IrAl(001)/PbZr$_{0.5}$Ti$_{0.5}$O$_{3}$(001)/IrAl(001) capacitor (P4mm film, Ir-terminated electrodes) under short-circuit boundary conditions, 16 cation planes thick, ending in (Zr,Ti)O2 below and PbO above, ordered alloy, CsCl-type IrAl strained to fit the film, abrupt single-domain model, polarized away from the top interface, planes counted from the interface that the polarization points away from by r²SCAN+rVV10 (remark: not checked against measurements; the electrode is strained by up to 5.7%) => polar cation–anion off-centring along the film normal in cation layer 13 0.40 Å, polar cation–anion off-centring along the film normal in cation layer 14 0.30 Å, polar cation–anion off-centring along the film normal in cation layer 15 0.37 Å, polar cation–anion off-centring along the film normal in cation layer 16 0.31 Å
tetragonal P4mm PbZr$_{0.5}$Ti$_{0.5}$O$_{3}$(001) ferroelectric capacitor with Pd(001) electrodes under short-circuit boundary conditions, 17 cation planes thick, ending in (Zr,Ti)O2, ordered alloy, fcc Pd strained to fit the film, abrupt single-domain model, planes counted from the interface that the polarization points away from by r²SCAN+rVV10 (remark: not checked against measurements) => polar cation–anion off-centring along the film normal in cation layer 13 0.32 Å, polar cation–anion off-centring along the film normal in cation layer 14 0.42 Å, polar cation–anion off-centring along the film normal in cation layer 15 0.33 Å, polar cation–anion off-centring along the film normal in cation layer 16 0.37 Å, polar cation–anion off-centring along the film normal in cation layer 17 0.36 Å